At the r2SCAN+rVV10 level, the ligand transfer O* + SOCl2 → O-SOCl* + Cl*, which hands Cl to a top Hf atom (originally bonded to 6 O) on uncovered monoclinic HfO<sub>2</sub> (-111) (surface unit cell of 1.31 nm²) (remark: not checked against measurements; a higher saddle may lie on the way; the ligand ends on another atom; the saddle covers only a later part of the step; the saddle covers only part of the step) shows a reverse reaction barrier of 1.99 eV. At the LAK on r2SCAN geometries level, an In atom (bonded to 5 O; 3.46 Å from the defect) at an O vacancy holding one H (charge -1; as H on metal; the missing O was bonded to 1 In, 1 Ga and 1 Zn; nearest metals In at 1.6 Å, Ga at 1.7 Å, Zn at 2.5 Å, Zn at 2.7 Å and Ga at 3.7 Å) in amorphous InGaZnO<sub>4</sub> (remark: such values missed their lab check, which had only other elements; a learned potential made the glass; metals trap two of the electrons, and in HSE06 such forms are almost never as stable as charge +1) shows a C_Q(¹¹⁵In) of 190 MHz. At the DFT (PBEsol) level, a Cl<sub>i</sub> center in cubic Al<sub>2</sub>Sc in Fd-3m (remark: not checked against measurements) shows an E<sub>f</sub> − E<sub>f</sub>,min for Cl sites, Al-rich limit bounded by zero native defect formation energy of 1.44 eV, an E<sub>f</sub> − E<sub>f</sub>,min for Cl sites, Sc-rich limit bounded by zero native defect formation energy of 1.37 eV and a formation energy relative to the most stable Cl site, at the midpoint of the chemical potential range of 0.89 eV. At the HSE06 on r2SCAN geometries level, an O atom (bonded to 4 In at 2.11 to 2.30 Å) in a-InGaZnO (In:Ga:Zn = 10:1:1) (quenched sample no. 4, free of defects) (remark: such values missed their lab check; a learned potential made the glass) shows a ¹⁷O NMR quadrupolar coupling parameter C_Q of -2.41 MHz. According to PBE0-D3(BJ)//ωB97X-D3(BJ), the gas-phase dissociative ionization e⁻ + CoCp(NH3) → Co(NH3)⁺ + Cp + 2 e⁻ (remark: not checked against measurements; an electronic state is unsure) has a reaction threshold energy from thermochemistry at 0 K of 9.35 eV. At the r2SCAN with half a core hole level, an O atom (neighbours Zn at 1.90 Å (which has 3 O), Zn at 1.98 Å (4 O), Zn at 2.00 Å (4 O), In at 2.24 Å (6 O); 2.55 Å from the defect) at an O vacancy (charge +2; the missing O was bonded to 2 In and 2 Zn; nearest metals Zn at 2.1 Å, In at 2.1 Å, In at 2.5 Å, Zn at 2.7 Å and Zn at 3.3 Å) in amorphous In-Ga-Zn oxide (In:Ga:Zn = 1:1:2) (1 eV broadening, energy scale calibrated to ZnO's measured peak) (remark: such values missed their lab check; a learned potential made the glass) shows an O K-edge absorption onset at a cross section of 0.25 Mb of 531.49 eV, an O K-edge XAS centroid (528–548 eV) of 538.89 eV, an O K-edge NEXAFS peak position (1st of 3) of 535.2 eV, an energy of the 2nd of 3 maxima in the oxygen K-edge X-ray absorption spectrum of 538.4 eV and an energy of the 3rd of 3 peaks in the O K-edge XAS spectrum of 545.3 eV. At the rev-vdW-DF2 level, Ti/TiN(100) adlayer system with atomic Ti on the mixed N/Ti termination (1.07 nm² surface supercell) (remark: not checked against measurements; lies above a mixture of thinner and denser layers in rev-vdW-DF2; the program warned about an electronic state) shows an adsorbate formation energy averaged over the layer, 7.5 nm⁻², taking Ti(s) as the zero of energy for Ti of 0.53 eV and an adsorbate formation energy averaged over the layer, 13.0 nm⁻², taking Ti(s) as the zero of energy for Ti of 0.17 eV. At the r2SCAN+rVV10 level, the reaction O-H* + O-Sn(NMe2)3* → (O)2Sn(NMe2)2* + HNMe2 (later ligand exchange; following O-H* + Sn(NMe2)4 → O-Sn(NMe2)3* + HNMe2; the grafted Sn is bonded to one O of the surface) on amorphous SiO<sub>2</sub> with a surface OH concentration of 4.1 per nm² (surface cell area 1.45 nm²) (remark: this method missed its lab check on barriers; one patch of a glass that a learned potential made) shows a ΔE‡ of 0.34 eV, a reverse barrier from the adsorbed products of 0.89 eV and a maximum uphill energy along the full pathway through desorption, from any state to any later one of 0.92 eV. At the r2SCAN meta-GGA level, an O atom (bonded to 2 In and 1 Zn; 3.96 Å from the defect) at an O vacancy holding one H (charge +1; as H on metal; the missing O was bonded to 2 In and 2 Zn; nearest metals Zn at 1.9 Å, In at 2.1 Å, In at 2.9 Å, Zn at 3.1 Å and Ga at 3.1 Å) in amorphous In-Ga-Zn oxide (In:Ga:Zn = 3:1:2) (remark: such values missed their lab check; a learned potential made the glass) shows a ¹⁷O NMR quadrupolar coupling parameter C_Q of 4.36 MHz and a quadrupolar asymmetry parameter η<sub>Q</sub> of 0.34. At the B2GP-PLYP-D3(BJ)//ωB97X-D3(BJ) level, the gas-phase DEA pathway of Bi(SH)<sub>3</sub> with Bi(SH)<sub>2</sub>⁻ as the ionic fragment and SH as the neutral fragment (remark: not checked against measurements) shows a reaction threshold energy from thermochemistry at 0 K of 0.35 eV. At the BEEF-vdW on rev-vdW-DF2 geometries level, an ordered monolayer of the thiol C11H25NS (R-SH → RS* + ½ H2, R = 11-aminoundecyl) on clean Ru(0001) single-crystal surface (remark: not checked against measurements; a small difference, which magnifies errors) shows a ΔE per added molecule (3.97 → 4.54 molecules/nm², ΔE < 0 favorable) of -2.0 eV and a ΔE per added molecule (4.54 → 5.29 molecules/nm², ΔE < 0 favorable) of -3.5 eV. According to rev-vdW-DF2 on r2SCAN+rVV10 geometries, the reaction Si-Si + H2 → Si-H + H-Si of one molecule with one Si-Si bond in hydrogenated amorphous SiC with 42 atomic percent hydrogen (simulated as Si<sub>40</sub>C<sub>44</sub>H<sub>60</sub>) (lowest among the bonds of this kind examined) (remark: barely checked against measurements; the glass is a bond-switching model; probably about 0.2 eV too low, to judge by coupled cluster on molecules) has a transition-state energy relative to the gas-phase molecule and pristine glass of 1.58 eV. According to HSE06 on r2SCAN geometries, an O atom (bonded to 2 In and 2 Zn; 2.93 Å from the defect) at interstitial H (charge +1; as a hydroxyl; nearest metals In at 2.5 Å, In at 2.7 Å, In at 2.8 Å, Zn at 2.8 Å and In at 2.9 Å) in a-InGaZnO (In:Ga:Zn = 2:1:2) (remark: such values missed their lab check; a learned potential made the glass; includes a lasting rearrangement of the glass; the sign means little, as η is near 1) has a ¹⁷O NMR quadrupolar coupling parameter C_Q of 3.45 MHz. At the PW6B95-D3(BJ)//ωB97X-D3(BJ) level, the product complex of the gas-phase ligand exchange Nb((CH3)3CN)(N(CH3)2)3 + AlCl3 → Nb((CH3)3CN)(N(CH3)2)2Cl + Al(N(CH3)2)Cl2 (multiplicity = 1) (remark: not checked against measurements) shows a 298 K enthalpy referenced to the isolated reactants of -261.2 kJ mol⁻¹. According to transition-state theory on r2SCAN+rVV10, tricarbonyl(trimethylenemethane)ruthenium adsorbed on a full inhibitor layer of ethanol (bound by EtOH → C2H5O* + ½ H2; 6.7 per nm²), less one molecule per cell, on clean (110) facet of W (cell footprint 1.48 nm², gas pressure set to 10 Pa) (remark: not checked against measurements; it binds more strongly between the inhibitors; the reference layer relaxed to a lower form; with estimated vibrations) has a lg θ<sub>eq</sub> for molecular adsorption at 250 °C, with no reactions considered of -10.5. At the r2SCAN+rVV10 level, the 5-cation-layer free-standing (11-20) slab of hexagonal wurtzite GaN (P63mc) (adsorbate-free) (remark: not checked against measurements) shows a separation of cation layers 1 and 2 (layer 1 outermost, mean of the two faces) of 1.345 angstrom and a separation of cation layers 2 and 3 (layer 1 outermost, mean of the two faces) of 1.638 angstrom. At the r2SCAN+rVV10 level, the reaction BCl3 → BCl2* + Cl* (dissociative adsorption) on unpassivated Rh(111) surface (surface cell area 0.99 nm²) (remark: not checked against measurements; r2SCAN+rVV10's magnetism here may be an artefact) shows an adsorption energy before reaction (negative if bound) of -1.74 eV, an energy of the product relative to the separated reactants of -2.47 eV and a reaction energy relative to the separated reactants, product at the best site found of -2.56 eV. According to r2SCAN meta-GGA, the bound B–vacancy pair, with the vacancy on the Si site, in orthorhombic titanium disilicide (TiSi<sub>2</sub>) in Fddd (remark: not checked against measurements) has a log₁₀ c<sub>v</sub> for 50% B trapping at 100 °C (c<sub>v</sub> in vacancies per host atom) of -18.2, a log₁₀ c<sub>v</sub> for 50% B trapping at 400 °C (c<sub>v</sub> in vacancies per host atom) of -10.4 and a log₁₀ c<sub>v</sub> for 50% B trapping at 800 °C (c<sub>v</sub> in vacancies per host atom) of -6.8. According to DFT-LDA, polar orthorhombic (Pca21) HfO2 with Sc on 6.25% of the cation sites and compensating vacancies on 1.56% of the O sites ((001) film at +1% biaxial strain, one quasi-random Hf30Sc2O63 cell, single domain, axis 1 the long one and 3 along the polarization as counted from fluorite) (remark: not checked against measurements) has a d<sub>33</sub>,eff of a clamped film along the film normal of -4.14 pm/V. At the PBE0-D3(BJ)//ωB97X-D3(BJ) level, the gas-phase dissociative ionization e⁻ + (CF3)2CHOH → CF3CH(O)CF3⁺ (rearranged) + H + 2 e⁻ (parent molecule: hexafluoroisopropanol) shows a reaction threshold energy from thermochemistry at 0 K of 12.65 eV. According to r2SCAN+rVV10, the removal of one surface atom as SiCl2(g) on Si(111), with one Cl on each top Si atom, after adsorbing 3.5 Cl per nm² (1.15 nm² cell) (remark: not checked against measurements; a rebuilt layer, which a real surface needn't reach; an upper bound) has a ΔE<sub>removal</sub> at the most favorable site found, with any ligands drawn from the surface of 1.83 eV. At the RPBE//PBE0-D3(BJ) level, the gas-phase reaction cyclo[CH(CH(CH3)2)CH2CH2CH(CH3)CH2CH2] → cyclo[CH(CH(CH3)2)CH2CH2CH(CH3)CHCH] + H2 (remark: not checked against measurements) shows a ΔH<sub>rxn</sub> at 298 K of 86.7 kJ mol⁻¹. At the transition-state theory on r2SCAN+rVV10 level, the etch step *NbF + *F → NbF2(g) (the Nb is an adatom, and takes F from the terrace) on Nb(110) with a terrace F density of 0.8 per nm² (surface unit cell of 1.23 nm²) (remark: not checked against measurements; a higher saddle may lie on the way; the products lie above the transition state) shows a log10 of the barrier-crossing rate constant in s⁻¹ at 25 °C of 5.9, a log10 of the barrier-crossing rate constant in s⁻¹ at 250 °C of 8.8 and a log10 of the barrier-crossing rate constant in s⁻¹ at 600 °C of 10.4. At the ωB97M-V//ωB97X-D3(BJ) level, the gas-phase ion-pair formation e⁻ + GeMe2(tBu) → GeMe(tBu)⁺ + CH3⁻ + e⁻ (remark: not checked against measurements) shows a reaction threshold energy from thermochemistry at 0 K of 9.43 eV. According to rev-vdW-DF2//r2SCAN+rVV10, the reaction N-H* + BCl3 → N-BCl2* + HCl (first ligand exchange) on (10-10)-oriented AlN functionalized with a single NH<sub>2</sub> at every surface Al site and a single H at every surface N site (0.93 nm² surface cell) (remark: r2SCAN+rVV10 missed its lab check on barriers; a lower path may exist) has an energy barrier relative to the adsorbed reactants of 0.21 eV, an E<sub>TS</sub> relative to the separated reactants of -1.36 eV, a reverse barrier (from an intermediate) of 0.20 eV and a maximum rise in energy from any state to a later one on the full reaction and desorption profile of 1.19 eV. According to r2SCAN with semicore states, an In atom (bonded to 5 O at 2.09 to 2.20 Å) in In-Ga-O in the amorphous phase (In:Ga at. ratio 3:1) (quenched sample no. 3, free of defects) (remark: such values missed their lab check, which had only other elements; a learned potential made the glass; the sign means little, as η is near 1) has a C_Q(¹¹⁵In) of -114 MHz. At the HSE06 on r2SCAN geometries level, an O atom (bonded to 2 In and 2 Ga; 2.33 Å from the defect) at an O vacancy (charge +2; the missing O was bonded to 1 In and 2 Ga; nearest metals Ga at 2.4 Å, In at 2.5 Å, Ga at 2.9 Å, Ga at 2.9 Å and Ga at 3.3 Å) in a-InGaZnO (In:Ga:Zn = 1:4:1) (remark: such values missed their lab check; a learned potential made the glass) shows a ¹⁷O NMR quadrupolar coupling parameter C_Q of 2.42 MHz. At the PBE0-D3(BJ)//ωB97X-D3(BJ) level, the gas-phase dissociation SnH2(PH3) → SnH2 + PH3 (remark: not checked against measurements) shows a BDE(0 K) of 0.72 eV. According to PBE0-D3(BJ) on r2SCAN+rVV10 geometries, the reaction Si-O + HF → Si-F + H-O of one molecule with one Si-O bond in a-Si<sub>2</sub>N<sub>2</sub>O (attack at the Si of one SiO1N3 unit, 1.64 Å bond taken as typical, leaving O shared by 2 Si with a bridging angle of 122°) (remark: a learned potential made the glass; the attacked bond doesn't fully break) has a calculated Γ-point band gap of the product supercell of 5.87 eV. At the r2SCAN + Boltzmann transport level, bcc tungsten with its (100) face coated by a thin layer of melt-quenched SiOCH (layer areal density 53 atoms/nm², average of 2 samples, 161 Å² in-plane cell) (remark: this method missed its lab check; a learned potential made the layer; the bare face reconstructs in this cell; a lower electronic state was found but not used) shows a diffuse scattering fraction 1 - p (0 for specular scattering) of 0.801 and a resistivity increase due to surface scattering times film thickness, per surface, for thick films of 15.58 μΩ cm nm. At the HSE06 hybrid DFT level, interstitial O in amorphous In-Ga-Zn oxide (In:Ga:Zn = 5:1:6) (at a site where it rests at charge 0 as a peroxide ion, with O bonded to In at 2.20 Å, In at 2.28 Å, In at 2.55 Å, and O bonded to In at 2.23 Å, In at 2.28 Å, Zn at 2.40 Å) (remark: a learned potential made the glass; not checked against measurements, and a related check on crystals missed; a single hole may be bound too weakly; one site in one model; includes a lasting rearrangement of the glass) shows an E<sub>CBM</sub> - E(-/2-) of 1.44 eV and an E(-/2-) - E<sub>VBM</sub> of 0.78 eV. At the r2SCAN meta-GGA level, defect complex V_O + 2 F near the heterointerface of an amorphous Al<sub>2</sub>O<sub>3</sub> film on amorphous InGaZnO<sub>4</sub> (1.6 angstroms inside the InGaZnO<sub>4</sub> (amorphous) from interface 2) (remark: one site in one model; includes a wider rearrangement of the stack; a lower structure may be missing; not checked against measurements) shows a ΔE<sub>pass</sub> relative to F<sub>2</sub> molecules, E<sub>F</sub> at mid-gap of a-InGaZnO<sub>4</sub> (negative = exothermic) of -5.41 eV and a passivation reaction energy (negative if exothermic) from 2 HF, releasing H<sub>2</sub>, Fermi level at mid-gap of amorphous InGaZnO<sub>4</sub> of 0.22 eV.